Computed values

We ran r²SCAN on cubic BAs and found that its orientationally averaged effective hole mass (harmonic average) is 0.219 m0.
When tetragonal Hf₃TiS₈ (space group P4̄m2, no. 115) is calculated with vdW-DF-cx, the orientationally averaged effective hole mass (harmonic average) is 0.284 m0.
When orthorhombic Al₃P₂As (space group Pmm2, no. 25) is calculated with r²SCAN, the orientationally averaged effective hole mass (harmonic average) is 0.426 m0 and the energy relative to the Pmn21 ordering is 0.597 meV per atom.
We ran GGA-PBE on hexagonal WMoS₂Se₂ (space group P6̄m2, no. 187) and found that its orientationally averaged effective hole mass (harmonic average) is 0.738 m0.